First-principles data

Formula, System, Method, Remark, Result
a-In–Ga–Zn–O with cation ratio In:Ga:Zn = 3:2:1, "O atom (bonded to 3 In and 1 Ga; 2.34 Å from the defect) at interstitial H (charge -1; as H on metal; nearest metals In at 1.8 Å, In at 1.9 Å, In at 2.7 Å, In at 3.0 Å and Zn at 3.2 Å)", DFT (r2SCAN), "not checked against measurements; a learned potential made the glass; usually not the lowest form at this charge; without the cell's charged background, about 0.2 eV higher per unit of positive charge; with the core hole its sign may differ", initial-state O 1s core-level binding energy shift relative to the O average in the defect-free film -0.31 eV; initial-state oxygen 1s core-electron binding energy minus that of the same atom without the defect -0.24 eV
"the aqueous conversion of [Sn(C2O4)2(H2O)2] (octahedral, singlet, ligand bound by 4 carboxyl O) to [Sn(C2O4)2(H2O)3] (pentagonal bipyramidal, singlet, ligand bound by 4 carboxyl O)", "balanced by liquid water; ligand, in any protonation state: oxalate", ωB97M-V/SMD//B3LYP-D4 with no outer waters, not checked against measurements, Gibbs energy change under standard-state conditions at 25 °C 10.9 kJ/mol